Calculated properties

Within r2SCAN meta-GGA, V7N9 [P63/mcm] (no spin) is found to have a formation energy of -1.0 eV/atom.
orthorhombic HgS2Sr [Pnma] was studied in r2SCAN meta-GGA, where its density equals 5.58 g/cm³, its energy above competing phases equals 41 meV/atom and its cohesive energy equals 3.37 eV/atom.
W2Mo7Se5S61 [P1] was studied in HSE06+D3, where its formation energy equals -0.3 eV/atom.
Within r2SCAN meta-GGA, trigonal Lu3Ni25 [P3m1] is found to have a largest atomic moment of 0.75 μB, a magnetisation of 0.45 T, a size of the spin polarisation at Fermi level of 70 % and a lead of parallel spins over the best other order of 11 meV per magnetic atom.
Within r2SCAN meta-GGA, a neutral Pt vacancy in monoclinic Mg6Pt5Zn [P2/m] is found to have a change of the net moment by a vacancy of 0.00 μB.
Within HSEsol, cubic Al6Mg4O12Te [I-43m] is found to have a theoretical least direct gap of 4.46 eV, a density of 2.96 g/cm³ and an energy above competing phases of 61 meV/atom.
rhombohedral Al6Au2Co5 [R-3m] was studied in r2SCAN meta-GGA, where its net magnetic moment equals 0.0 μB/atom.
The (010) surface plane of orthorhombic AsCa3N was studied in r2SCAN meta-GGA (remark: may be polar), where its surface energy equals 1.1 J/m2.
triclinic KNa3P20Pd10 [P-1] was studied in r2SCAN meta-GGA, where its net magnetic moment equals 0.0 μB/atom.
tetragonal Mg2SiTe4 [I-4] was studied in HSE06 hybrid DFT, where its theoretical band gap equals 2.1 eV.
tetragonal CdCs2O4Si [I-4] was studied in HSE06 hybrid DFT, where its theoretical band gap equals 4.6 eV.
Within DD-RSH-CAM with spin-orbit coupling, tetragonal CdMgTe2 [I-42d] is found to have a theoretical excess of the least direct gap over the band gap by DD-RSH-CAM of 0.00 eV.
Sc2TiO5 [C2/c] was studied in r2SCAN meta-GGA (remark: without LO-TO splitting), where its highest zone-center phonon frequency equals 746 cm-1.
monoclinic In5LiSe9Te2Zn3 [C2] was studied in r²SCAN+rVV10, where its density equals 5.24 g/cm³, its energy above competing phases equals 41 meV/atom and its cohesive energy equals 3.16 eV/atom.
Within r2SCAN meta-GGA, Ti4Ru2RhBi2 [I4/mmm] is found to have a net magnetic moment of 0.0 μB/atom.
A neutral Ni vacancy in δ-dinickel silicide (Ni-rich growth conditions) was studied in r2SCAN meta-GGA, where its formation energy equals 1.2 eV.
tetragonal Be4HgPo4Te [I-4] was studied in r2SCAN meta-GGA, where its net magnetic moment equals 0.0 μB/atom.
Within r2SCAN meta-GGA, the (112) surface of BaAgAl3 [I4mm] is found to have a surface energy of 0.8 J/m2.
Y8Al3AsO19 [P21] was studied in r2SCAN meta-GGA, where its bulk modulus equals 144 GPa.
trigonal Bi2NiO6 [P-31m] was studied in r²SCAN+U, where its energy of a vacancy of O in a face equals 0.78 eV.
Within r²SCAN+U+rVV10, the (10-2) surface plane of monoclinic Bi3FeO7 [P2_1] is found to have an ionization energy of 5.3 eV.
Within r²SCAN+rVV10, orthorhombic Cs4PtSn9 [Cmme] is found to have a net magnetic moment of 0.0 μB/atom.
tetragonal Al2As4SnZn [I-42m] was studied in HSE06 hybrid DFT, where its theoretical band gap equals 1.6 eV.
triclinic Ge4Lu7O20Tl [P-1] was studied in r2SCAN meta-GGA, where its net magnetic moment equals 0.0 μB/atom.
Within r2SCAN meta-GGA, cubic Al2RhZn [Fm-3m] is found to have a density of 6.70 g/cm³, a cohesive energy of 4.02 eV/atom and a states at Fermi level of 0.248 per eV per atom.
orthorhombic BiLa2Pb [Cmcm] was studied in r²SCAN+rVV10, where its net magnetic moment equals 0.0 μB/atom.
Within r²SCAN+rVV10, the (001) surface of CoS2 [P42/nmc] (remark: perhaps lowered by a distortion) is found to have a surface energy of 0.2 J/m2.
Within r2SCAN meta-GGA, LaAg2AlS4 [I222] is found to have a net magnetic moment of 0.0 μB/atom.
The (010) surface of Ti2BN [Cmcm] was studied in r2SCAN meta-GGA, where its work function equals 2.7 eV.
Within r2SCAN meta-GGA, trigonal Ag3Cd2In13Ni6 [P3m1] is found to have a volume of 20 Å³/atom.
The (0001) surface of K2Nb3O6 [P63/mcm] was studied in r2SCAN meta-GGA, where its work function equals 1.8 eV.
Within HSE06 hybrid DFT, cubic CsPaS3 [Pm-3m] is found to have a theoretical least direct gap of 2.09 eV.